Calculated properties

formula; space group; method; result
Ba3IrO6; C2/m; r2SCAN meta-GGA; magnetization M 0.00 Bohr magnetons per atom
BeAlH5; P21; r2SCAN meta-GGA; B0 32 GPa
MgCuSn3; Cmmm; r2SCAN meta-GGA; formation energy from the elements 0.13 eV per atom
Nb3Be2B4; C2/m; r2SCAN meta-GGA; "ρ_calc 6.44 g/cc; energy relative to competing phases -8 meV per atom; cohesion energy 6.48 eV per atom; DOS at the Fermi level 0.18 per eV per atom"